vacant O site near the boundary between non-crystalline Al2O3 and non-crystalline In3GaZn2O8, 1.2 Å from interface 1 in a-Al2O3, coordinated by 3 Al; hybrid DFT (HSE06) (remark: one site in one model; shallow levels aren't counted; a lower structure may be missing); stable charge across the gap of amorphous In3GaZn2O8 2 e